Simulation summary

triclinic HgGaCl4 (P-1)
functional: HSE06+D3(BJ)
remark: without LO-TO splitting
highest zone-center phonon: 400 cm⁻¹

L12 TiPd3 (Pm-3m), -3% uniaxial strain along [111]
functional: CHGNet 0.3.0 (machine-learned potential)
remark: without LO-TO splitting
highest zone-center phonon: 174 cm⁻¹

monoclinic SOBr2 (P21/m)
functional: r2SCAN+D3(BJ)
remark: without LO-TO splitting
highest zone-center phonon: 1228 cm⁻¹

orthorhombic ordered Sn0.25Ge0.25Si0.5O2 (Cmm2)
functional: DFT-PBEsol
remark: without LO-TO splitting
highest zone-center phonon: 864 cm⁻¹